At the r2SCAN+rVV10 level, Y2GeCl2 in P-3m1 shows a calculated Eg of 0.2 eV.

According to PBE, monoclinic LuTeCl in P21/m has a calculated Eg of 1.8 eV.

According to HSE06, CaHgBr4 in C2/m has a calculated Eg of 2.9 eV.

At the HSE06 level, orthorhombic GaZn2CuS4 in Pmn21 shows a calculated Eg of 2.7 eV.

At the HSE06 level, tetragonal V2Mg2BaO8 in I41/acd shows a calculated Eg of 5.2 eV.

According to HSE06, orthorhombic TaO2I in Cmcm has a calculated Eg of 1.5 eV.

At the G0W0 with spin-orbit coupling level, BiSeI in Pnma shows a calculated Eg of 1.6 eV. Experiment gives it a band gap of 1.32 eV (SbSI type).

At the G0W0 with spin-orbit coupling level, monoclinic Nb2BiLaO8 in P2 shows a calculated Eg of 3.9 eV.

According to HSE06, tetragonal Tl2SeBr4Cl2 in I4/mmm has a calculated Eg of 2.4 eV.

At the DD-r2SCANH with spin-orbit coupling level, hexagonal LaFrO2 in P63/mmc shows a calculated Eg of 5.1 eV.

According to r2SCAN, cubic Sc4GeAs3 in Pm-3m has a calculated Eg of 0.0 eV.

At the PBEsol level, trigonal InCdLiS2 in P3m1 shows a calculated Eg of 1.5 eV.

According to r2SCAN+rVV10, tetragonal Hg2SrBa2 in P4/mbm has a calculated Eg of 0.0 eV.

At the r2SCAN level, BaGa6 in Cmmm shows a calculated Eg of 0.0 eV.

At the r2SCAN level, LuAgZnS3 in R3m shows a calculated Eg of 1.8 eV.

According to HSE06, trigonal Cs2TeO3 in P-3 has a calculated Eg of 4.7 eV.

According to G0W0 with spin-orbit coupling, cubic RuCa2H6 in Fm-3m has a calculated Eg of 4.2 eV.

At the r2SCAN+rVV10 level, hexagonal BaKAs in P63/mmc shows a calculated Eg of 0.9 eV.

According to HSE06, monoclinic NaInC2O6 in C2/c has a calculated Eg of 5.6 eV.

According to r2SCAN+rVV10, LuZrSb in I4/mmm has a calculated Eg of 0.0 eV.

According to HSE06, tetragonal CsLuC2O6 in P-4m2 has a calculated Eg of 6.8 eV.

According to HSE06, rhombohedral MnCaAsH in R-3m has a calculated Eg of 1.1 eV.

According to vdW-DF3-opt2, KIrCdH6 in R3m has a calculated Eg of 3.0 eV.

According to rev-vdW-DF2, monoclinic WP4 in C2/c has a calculated Eg of 0.0 eV.

According to r2SCAN, cubic SiP3 in Im-3 has a calculated Eg of 0.0 eV.

At the HSE06 level, KTaSiO5 in Cm shows a calculated Eg of 4.6 eV.

At the HSE06 level, rhombohedral AgNO3 in R3c shows a calculated Eg of 3.6 eV.

At the r2SCAN+rVV10 level, rock-salt CsF shows a calculated Eg of 6.1 eV. In the lab, it shows a band gap of 9.8 eV (NaCl structure).

According to HSE06 with spin-orbit coupling, Tl2CdSiTe4 in I-42m has a calculated Eg of 0.8 eV.

At the r2SCAN+rVV10 level, tetragonal CoSrSi in P4/nmm shows a calculated Eg of 0.0 eV.

According to HSE06, trigonal GaSeBr in P3m1 has a calculated Eg of 2.6 eV.

At the GW (G0W0 from r2SCAN) level, NaSCN in R3m shows a calculated Eg of 6.8 eV.